{"formula": "orthorhombic AlZn5Mg6", "sg": "Cmmm, orthorhombic", "xc": "r²SCAN", "CIE L*": 90, "color coordinate a*": 2, "CIE b*": -4, "CIELAB chroma C*": 5}
{"formula": "tetragonal InPd2Zr2", "sg": "P42/mnm, tetragonal", "xc": "r²SCAN", "bulk modulus K [GPa]": 139}
{"formula": "Mg3IrIn3", "sg": "P63/mmc", "xc": "r²SCAN", "reflection dip wavelength λ_dip [nm]": 520, "reflectance at the dip [%]": 62}
{"formula": "orthorhombic IrRhY2Ge2", "sg": "Pmc21, orthorhombic", "xc": "r²SCAN", "reflection dip wavelength λ_dip [nm]": 630, "reflectance at the dip [%]": 40}
{"formula": "trigonal CeSrLiCl6", "sg": "P-31c, trigonal", "xc": "r2SCAN+U", "net magnetization [T]": 0.045}
{"formula": "monoclinic Li4GeTcO6", "sg": "C2, monoclinic", "xc": "r2SCAN shifted to the HSE06 gap", "refractive index at 589 nm normal to the ab plane": 1.93, "n(589 nm) at 25° from the b axis": 2.05, "refractive index for 589 nm light polarised at an angle of 25° to the a-axis": 2.10}
{"formula": "monoclinic PdAgP2O7", "sg": "C2, monoclinic", "xc": "r²SCAN", "C46 [GPa]": 22.8}
{"formula": "tetragonal ZnRh2Mg", "sg": "P4/mmm, tetragonal", "xc": "r²SCAN", "EFG V_zz (Mg) [×10²¹ V/m²]": -0.16, "η_Q(Mg)": 0.00, "magnitude of e²qQ/h at the Mg site [MHz]": 0.751, "highest nuclear quadrupole resonance frequency of magnesium [MHz]": 0.225, "EFG V_zz (Rh) [×10²¹ V/m²]": -1.39, "η_Q(Rh)": 0.52}
{"formula": "hexagonal Zr4AsN3", "sg": "P63/mmc, hexagonal", "xc": "r²SCAN", "volume per atom [Å³/atom]": 13.9}
{"formula": "Y2Pd2Ga3", "sg": "C2/m", "xc": "r²SCAN", "density of states at the Fermi level [per eV per atom]": 0.49}
{"formula": "monoclinic Pt5Ni7", "sg": "C2/m, monoclinic", "xc": "r²SCAN", "worst-axis ρ_0λ [×10⁻¹⁶ Ω m²]": 15.7, "spin polarisation of the current [%]": 42}
{"formula": "triclinic V2AgF12", "sg": "P-1, triclinic", "xc": "r2SCAN+rVV10", "effective mass of electrons [m_0]": 41.00}